Calculated properties

With RPBE//rev-vdW-DF2, we obtain for CH₂C(CH₂)NH* → CH₂C(CH₂)N* + H* on Hf/N-terminated HfN(100) (remark: not checked against measurements) a reaction energy with each species adsorbed separately of 0.17 eV.
With r²SCAN, we obtain for Al on Si's site near the interface of SiO2 on the polar faces of Al0.25Ga0.75N (1.7 Å into the amorphous SiO2 from interface 1, the metal face, (0001), of Al0.25Ga0.75N against SiO2, at a site bonded to 4 O, Fermi level at the VBM of Al0.25Ga0.75N, against fcc Al and Si) (remark: one site in one model; not checked against measurements) a ΔE_f, charge state +1 of 2.22 eV, a ΔE_f, charge state 0 of 2.08 eV and a ΔE_f, charge state -1 of 2.57 eV.
With optB88-vdW//rev-vdW-DF2, we obtain for Al(C₂H₅)I adsorbate on Al/Cu-terminated η2-CuAl(001) slab (axes b < c < a) (remark: the same calculation in rev-vdW-DF2 missed its lab check) a formation energy referenced to solid Al and gas-phase CH₄, HI and H₂ of -1.11 eV.
With r2SCAN+rVV10, we obtain for a free-standing (100) film of 6 cation layers cut from non-polar orthorhombic (Pbcn) ZrO2 (indexed on a 5.0 × 5.6 × 5.2 Å cell, with 1 × (O replaced by NH) on each face per 29 Å² cell) (remark: not checked against measurements; the Pbcn crystal isn't quite a minimum; it may have no barrier to the lower form; only metastable) a bond length averaged over cation layer 1 as counted from each of the two surfaces of 2.072 Å, a bond length averaged over cation layer 2 as counted from each of the two surfaces of 2.151 Å and a bond length averaged over cation layer 3 as counted from each of the two surfaces of 2.113 Å.
With r2SCAN+rVV10//rev-vdW-DF2, we obtain for the Ir(100)-mediated conversion of Ir(acac)(CO)₂* to Ir(CO)₂* and acac* (acac: acetylacetonate) (remark: this method puts whole depositions too far uphill) a reaction energy with each species adsorbed separately of -0.63 eV.
With LAK ΔSCF on r2SCAN geometries, we obtain for an In atom (neighbours O at 2.07, 2.11, 2.16 and 2.20 Å; H at 1.79 Å; nearest metal In at 3.36 Å; 1.79 Å from the defect) at interstitial H (charge -1; as H on metal; nearest metals In at 1.8 Å, In at 1.9 Å, In at 3.0 Å, In at 3.1 Å and In at 3.1 Å) in amorphous In-Ga oxide (In:Ga = 3:1) (remark: not checked against measurements; a learned potential made the glass; usually not the lowest form at this charge; without the cell's charged background, about 0.2 eV higher per unit of positive charge) an E_B(In 3d) − ⟨E_B(In 3d, defect-free film)⟩ of -0.10 eV.
Calculations on antisite N on the O sublattice (N_O) in orthorhombic disilicon dinitride oxide (Si₂N₂O) (space group Cmc2₁, No. 36) (total magnetic moment 1 μB for q = 0 and 0 μB for q = -1) with DD-r2SCAN (remark: such values missed their lab check) yield an E_em^vert (e⁻ capture, initial q = 0) of 3.81 eV, a vertical photoionization energy for electron emission from charge state -1 of 6.12 eV, a vertical emission energy for recombination of a valence band hole with the defect in charge state -1 of 1.92 eV and a vertical photoionisation energy for hole release from charge state 0 of 4.23 eV.
With HISS, we obtain for a near-interface Ga dangling bond (three N neighbours) with an extra S, Si₃N₄ on polar-face GaN (0.6 Å deep in GaN, interface 1, Ga-face (0001) GaN/Si₃N₄) (remark: one site in one model; a metastable level in HSE06; a lower structure may be missing; the passivant also bonds to other atoms; its rebonding leaves an atom further out short of a bond; the same calculation in HSE06 missed its lab check) a defect transition level (+1/0) above E_V of GaN of 2.49 eV.
With B2GP-PLYP-D3(BJ)//ωB97X-D3(BJ), we obtain for the gas-phase ion-pair formation e⁻ + Sc(NEtMe)2(OH) → Sc(NEtMe)2⁺ (rearranged) + OH⁻ + e⁻ (remark: not checked against measurements) an E_th (thermochemical, 0 K) of 8.62 eV.
With r²SCAN, we obtain for Cu on Ni's site in Ni2Al3 (space group P-3m1) a QTAIM atomic charge q(Cu) of -2.04 e, a Cu magnetic moment of 0 μB, a relaxation volume of 2.2 Å3, a shortest Cu-Al interatomic distance of 2.46 Å and a shortest Cu-Ni interatomic distance of 2.70 Å.
Calculations on Ga on Mg's site next to a vacancy of Mg in MgO (space group Fm-3m) (in its lowest form at each charge) with DD-r2SCAN (remark: not checked against measurements) yield a trace of the relaxation volume tensor for q = +1, E_F at the VBM of 1.1 Å3 and a ΔV_rel (q = +1, E_F = E_C) of 11.5 Å3.
With r2SCAN+rVV10//rev-vdW-DF2, we obtain for (CH₃)₃CNH₂* → CH₃C(CH₂)(CH₃)NH₂* + H* on Ru(0001) precovered with 1.3 dmbd nm⁻² (1.59 nm² cell, dmbd: 2,3-dimethylbutadiene) (remark: the same calculation in rev-vdW-DF2 missed its lab check on clean surfaces' barriers; any barrier to entering the layer is left out) a transition-state level on the energy profile, with the gas-phase reactant as zero of -0.79 eV.
Calculations on Ni migration by the interstitial mechanism in wurtzite ZnO (space group P63mc) (path: the lowest for long-range travel within one plane, charge +2) with GGA-PBEsol (remark: a doubtful electronic state; not checked against measurements) yield an activation energy for migration of 0.82 eV.
With rev-vdW-DF2, we obtain for the TS for O penetration into the Al/Ir-terminated IrAl(110) surface (O loading 5.9 atoms/nm² (3 per cell), one atom—the most weakly bound—between its preferred sites ≤ 2.15 Å and 2.15–4.3 Å deep, rest of the layer on the surface) (remark: the saddle leads to a state with another adatom moved) a h_O above the clean-surface top atomic plane of -2.30 Å, a closest oxygen–aluminum contact distance of 1.77 Å, a closest oxygen–iridium contact distance of 2.00 Å, a nearest-neighbor O–O distance between this atom and the rest of the layer of 3.12 Å and an atoms-in-molecules (AIM) charge of oxygen of -1.34 e.
Calculations on Be diffusion by exchange with a vacancy in cubic purple plague (AuAl₂) (space group Fm3̄m, No. 225) (replacing aluminum, with an aluminum-site vacancy as its partner) with r²SCAN (remark: this method missed its lab check) yield an activation energy of diffusion at a fixed vacancy concentration of 1.11 eV.
Calculations on [Pb(C₆H₆O₇)(H₂O)₅]⁰(aq) (distorted pentagonal pyramidal, singlet, ligand bound by 1 carboxyl O, protonated at alcohol O and carboxyl O; ligand, in any protonation state: citrate) with B3LYP-D4/C-PCM with no outer waters yield a maximum harmonic frequency ω_max of 3818 1/cm.
With r2SCAN molecular dynamics, we obtain for a primary knock-on gallium atom in hexagonal gallium nitride (GaN) (space group P6₃mc, No. 186) (WZ, 4 bonds to N, 192-atom cell, 0 K, knock-on ≈3° off [0001̄], 69° from head-on with a bonded atom, impact parameter b = 0.2 Å to N 3.2 Å ahead, E_PKA = 51.4 eV, single run) a kinetic energy of the primary knock-on atom at 57.84 fs of 0.54 eV, a kinetic energy of the primary knock-on atom at 87.29 fs of 0.33 eV, a kinetic energy of the primary knock-on atom at 129.34 fs of 0.25 eV, a kinetic energy of the primary knock-on atom at 194.68 fs of 3.53 eV, a kinetic energy of the primary knock-on atom at 289.07 fs of 0.41 eV and a kinetic energy of the primary knock-on atom at 434.8 fs of 0.18 eV.
Calculations on the etch step (*Ge)2(*GeH)Ge• + CH3F(g) → (*Ge)2(*GeH)GeF + CH3(g) (the dangling bond taking F from CH3F) on H-terminated Ge(100)-(2×1) (one H per dimer atom) (1.28 nm² surface cell) with r2SCAN+rVV10 (remark: this method missed its lab check on barriers; semilocal DFT tends to lower or remove radicals' barriers) yield an energy barrier from the adsorbed reactants to the transition state of 1.04 eV, a ΔE‡ measured from the separated reactants of 0.82 eV, an activation energy of the reverse reaction starting from the adsorbed products of 1.06 eV and an overall reaction barrier, taken as the greatest climb from any state to a later one on the energy profile including desorption of 1.04 eV.
With r²SCAN, we obtain for interstitial H near the interface of Hf0.5Zr0.5O2/SiO2 on Si(001) (1.3 Å into the amorphous SiO2 from interface 1, the upper (001) face of Si against SiO2, bonded to 1 Si at charge +1, bonded to 1 Si at charge -1, Fermi level at the VBM of Si, against H2 molecules) (remark: one site in one model; not converged with the cell's size; its depth differs with its charge; not checked against measurements) a ΔE_f, charge state -1 of 1.40 eV.
Calculations on the recoil ejection of AlF3 from the surface of fluorinated α-Al2O3(1-102), with 8.2 terminal F and 8.2 bridging F per nm² (kick along the outward normal to the group AlF3 as a whole with ligands that it shared with its neighbours, which has 3 Al-O and 4 F-Al bonds to the surface and whose Al lies 1.57 Å below the highest atom, 1.22 nm² cell at 0 K, one trajectory after a recoil of 9.952 eV) with r2SCAN molecular dynamics (remark: may be off, as the trajectory didn't conserve energy well) yield a z(159.21 fs) − z(0) for AlF₃ of 3.53 Å, a z(201.02 fs) − z(0) for AlF₃ of 4.02 Å and a z(248.85 fs) − z(0) for AlF₃ of 4.51 Å.
Calculations on an O vacancy in amorphous InGaZnO4 (mean over 3 sites with 2 In + 1 Zn around the O site) with HSE06 (remark: a learned potential made the glass; not checked against measurements; the RPA puts such levels lower in energy; some of its traps are shallow in r2SCAN, and may ionise in a larger cell) yield a transition level ε(2+/0) measured down from the CBM of 0.16 eV and an E_C − ε(+2/0) after any downhill hop in each charge state of 0.03 eV.
With r2SCAN+rVV10 on r2SCAN geometries, we obtain for a single Ge impurity atom in amorphous BN with sp² bonding (defect charge +2, E_F at mid-gap, mean over cells (lowest-energy site in each)) (remark: not checked against measurements; the glass is a bond-switching model; the glass settled further in some cells) a heat of solution relative to bulk Ge of 1.02 eV and a solution energy referenced to the isolated Ge atom of -3.04 eV.
With TASK, we obtain for a Ga vacancy with added 3 H near the interface of Al2O3 on GaN(0001) (0.8 Å into the GaN from interface 1, the Ga face, (0001), of GaN against Al2O3) (remark: one site in one model; a metastable level in HSE06; the defect moves or rebonds away from this site; includes a wider rearrangement of the stack; an unsure charge correction; the same calculation in HSE06 missed its lab check) a defect transition level (+4/+3) above E_V of GaN of 0.63 eV.
Calculations on the water-induced splitting of the Si–N linkage of Si(NH₂)₃-NH₂ (a molecular model of silicon nitride) in aqueous media (no extra explicit H2O, [etchant] = 1 M, alternative associative pathway, not the lowest found) with r2SCAN-D4/SMD//B3LYP-D4 (remark: this method missed its lab check; ωB97M-V's Si-N barriers are far below those from measured etch rates) yield a free energy of activation ΔG_act (25 °C, max. rise from reactants or any prior minimum) of 93.5 kJ/mol.
With r²SCAN, we obtain for interstitially incorporated Sr in amorphous AlN (charge 0 e, most stable site in each amorphous cell, cell-averaged) (remark: this method missed its lab check; a learned potential made the glass) a distance between Sr and the closest atom of 2.38 Å.
Calculations on a single B adatom on Al(111) with RPBE (remark: not checked against measurements; the adatom is metastable, as it's lower once it enters or rearranges the surface) yield an energy change on adsorbing an isolated atom on the surface (negative if bound) of -4.377 eV.
Calculations on acetylacetone (enol) adsorbed on AlN(10-10), with one F on each top Al and one H on each top N (coverage 1.08 × 10¹⁴ cm⁻², molecular state) with r2SCAN+rVV10 yield a shortest N-H···O hydrogen bond length, from surface H to acceptor O of 1.95 Å and a largest C-O bond length change, adsorbed minus free molecule of 0.011 Å.
With r2SCAN+rVV10, we obtain for the reaction O-H* + POCl3 → O-POCl2* + HCl (first ligand exchange) on α-cristobalite SiO2(101) with 4.9 single silanols per nm² (1.63 nm² cell) (remark: charges from the smooth valence density) a Bader charge on the reacting O atom in the transition state of -1.50 e, a Bader charge on the reacting H atom in the transition state of 0.67 e, a Bader charge on the reacting P atom in the transition state of 3.00 e and a Bader charge on the reacting Cl atom in the transition state of -0.53 e.
Calculations on a F–S defect pair (F_O–S_O) in monoclinic hafnium oxide (space group P2₁/c, No. 14) (charge 0, spin 1/2, on the O site with 3 Hf at a mean 2.08 Å and the O site with 3 Hf at a mean 2.08 Å, about C1 symmetry, nucleus: Hf with 7 O at 2.04 to 2.27 Å, 5.61 Å from the atom with the most spin) with PBEsol on HSE06 geometries (remark: this charge is never the stable one) yield a Voronoi spin population of the atom of 0.008 electrons.
Calculations on a Ga atom (bonded to 4 O; 3.69 Å from the defect) at an O vacancy (charge +2; the missing O was bonded to 1 In and 2 Ga; nearest metals In at 1.9 Å, Ga at 2.2 Å, Ga at 2.7 Å, Ga at 3.4 Å and Ga at 3.5 Å) in a-InGaZnO (In:Ga:Zn = 3:2:1) with r²SCAN (remark: not checked against measurements; a learned potential made the glass; includes a lasting rearrangement of the glass; without the cell's charged background, about 0.2 eV higher per unit of positive charge; with the core hole its sign may differ) yield an initial-state gallium 1s core-electron binding energy minus its mean value in the film without defects of -0.28 eV and a Ga 1s BE shift (initial state only, same atom, defective minus pristine) of -0.34 eV.
With r2SCAN+rVV10 on rev-vdW-DF2 geometries, we obtain for an ordered monolayer of the phosphonic acid C10H6F17O3P (R-PO(OH)2 → RPO3* + H2, R = 1H,1H,2H,2H-perfluorodecyl) on (111) face of bare platinum (3 × 10¹⁴ molecules/cm², 1 per cell) (remark: this kind of calculation missed its lab check; such changes were mostly too negative) an overlayer-induced change in work function ΔW of 0.66 eV.
With LAK on r2SCAN geometries, we obtain for an O atom (bonded to 1 In and 2 Ga; 3.91 Å from the defect) at an O vacancy (charge +2; the missing O was bonded to 2 In and 1 Ga; nearest metals Ga at 2.0 Å, In at 2.1 Å, In at 2.5 Å, In at 3.0 Å and In at 3.2 Å) in amorphous In-Ga mixed oxide with a molar In-to-Ga ratio of 1:2 (remark: such values missed their lab check; a learned potential made the glass) a NQCC C_Q for ¹⁷O of 3.61 MHz.